amorphous Al61Mg17B14Si8 oxide | r²SCAN+rVV10 (remark: a learned potential made the glass) | density ρ: 2.88 g cm⁻³
glassy TiO$_2$–Bi$_2$O$_3$–Ta$_2$O$_5$–La$_2$O$_3$ (49.6 mol% TiO$_2$, 23.3 mol% Bi$_2$O$_3$, 18 mol% Ta$_2$O$_5$, 9 mol% La$_2$O$_3$) | r²SCAN+rVV10 (remark: a learned potential made the glass) | density ρ: 7.056 g cm⁻³ | Young's modulus: 90.053 GPa | avg. CN of cations: 5.877 | mean bond length: 2.154 Å | energy of formation from the elements: -2.794 eV per atom
glassy As$_{17}$Sb$_{23}$P$_9$Se$_{51}$ (at.%) | r²SCAN+rVV10 (remark: a learned potential made the glass) | density ρ: 4.83 g cm⁻³
amorphous Zr63Si37 | DFT-r2SCAN (remark: a learned potential made the glass) | density ρ: 5.734 g cm⁻³ | mean coordination: 11.813 | mean bond length: 3.032 Å | energy of formation from the elements: -0.587 eV per atom
glassy SiO$_2$–CaO (84 mol% SiO$_2$, 16 mol% CaO) | r²SCAN+rVV10 (remark: a learned potential made the glass) | density ρ: 2.343 g cm⁻³ | Young's modulus: 61.952 GPa | avg. CN of cations: 4.193 | mean bond length: 1.765 Å | energy of formation from the elements: -3.028 eV per atom
amorphous Zn55In16Sn15Si14 oxide | r²SCAN+rVV10 (remark: a learned potential made the glass) | density ρ: 5.55 g cm⁻³
glassy Ge$_{23}$Te$_9$Se$_{68}$ (at.%) | r²SCAN+rVV10 (remark: a learned potential made the glass) | density ρ: 4.32 g cm⁻³
glassy Si$_{27}$As$_7$Sb$_8$Se$_{58}$ (at.%) | r²SCAN+rVV10 (remark: a learned potential made the glass) | density ρ: 3.729 g cm⁻³ | Young's modulus: 16.853 GPa | mean coordination: 2.687 | mean bond length: 2.366 Å | energy of formation from the elements: -0.308 eV per atom
glassy Sb$_{40}$Se$_{47}$S$_{13}$ (at.%) | r²SCAN+rVV10 (remark: a learned potential made the glass) | density ρ: 5.01 g cm⁻³
glassy SnO$_2$–WO$_3$–Ga$_2$O$_3$ (82.3 mol% SnO$_2$, 13.5 mol% WO$_3$, 4.2 mol% Ga$_2$O$_3$) | r²SCAN+rVV10 (remark: a learned potential made the glass) | density ρ: 6.40 g cm⁻³
glassy HfO$_2$–ZrO$_2$–Al$_2$O$_3$ (45.7 mol% HfO$_2$, 40 mol% ZrO$_2$, 14.3 mol% Al$_2$O$_3$) | r²SCAN+rVV10 (remark: a learned potential made the glass) | density ρ: 6.69 g cm⁻³
glassy Al$_{0.58}$Si$_{0.42}$O$_{1.29}$N$_{0.28}$ | r²SCAN+rVV10 (remark: a learned potential made the glass) | density ρ: 2.83 g cm⁻³
glassy Si$_5$As$_{26}$S$_{69}$ (at.%) | a learned potential | density ρ: 2.576 g cm⁻³ | atomic number density: 36.076 atoms/nm³ | mean coordination number ⟨r⟩: 2.360
glassy MgO–SiO$_2$ (63 mol% MgO, 37 mol% SiO$_2$) | a learned potential | density ρ: 2.755 g cm⁻³ | atomic number density: 82.561 atoms/nm³ | cation coordination number (average): 4.545
amorphous Zr58Bi19Ti16Hf7 oxide | r²SCAN+rVV10 (remark: a learned potential made the glass) | density ρ: 6.23 g cm⁻³
melt-quenched amorphous Fe$_{63}$Ni$_{23}$Nb$_{14}$ (at.%) | DFT-r2SCAN (remark: a learned potential made the glass; some cells are partly ordered) | density ρ: 8.15 g cm⁻³